First-principles data

We ran GGA-PBEsol on Ga$_{3}$PAs$_{2}$ (I$\bar{4}$m2) (remark: doubtful) and found that its mean electronic relative permittivity is 13.19 and its long-wavelength refractive index (mean over directions) is 3.632.
When ZnLuAlSe$_{4}$ (I$\bar{4}$) is calculated with GGA-PBEsol (remark: doubtful), the mean electron mass is 0.42 m_e.
We ran r²SCAN on CeTeF (P63/mmc) and found that its energy of formation is -2.9 eV/atom.
When indium oxide (C2/m) (lattice parameters set to Sc$_{2}$O$_{3}$ values) is calculated with GGA-PBEsol, the hole mass (harmonic mean over directions) is 1.123 m_e.